DFT results

r2SCAN+rVV10 gives the reaction [C8H17O3P]H* + Hf(NMe2)4 → [C8H17O3P]Hf(NMe2)3* + HNMe2 (Hf(NMe2)4 = tetrakis(dimethylamido)hafnium) at a full inhibitor layer of octylphosphonic acid (bound by OctPO3H2 → PC8H18O3* + ½ H2; 5.4 per nm²), less one molecule per cell, on bare Cu(111) (1.48 nm² cell) (remark: not checked against measurements; from a constrained structure, not a true saddle; the reference layer relaxed to a lower form) a ΔETS (vs. separated reactants) of 3.45 eV and an activation barrier from the adsorbed state of 3.98 eV.
HSE06-D3(BJ)//r2SCAN+rVV10 gives the reaction Ru(tmm)(CO)3 → Ru(tmm)(CO)2* + CO (Ru(tmm)(CO)3 = tricarbonyl(trimethylenemethane)ruthenium) at a full inhibitor layer of butanethiol (bound by BuSH → C4H9S* + H*; 0.8 per nm²) on HfO2 (amorphous, bare surface) (1.19 nm² surface unit cell) (remark: not checked against measurements; from a constrained structure, not a true saddle; one patch of a glass that a learned potential made) a ΔETS (vs. separated reactants) of 0.95 eV, an activation barrier from the adsorbed state of 2.17 eV and a ΔETS, inhibited minus uninhibited surface, each at its best site of 0.72 eV.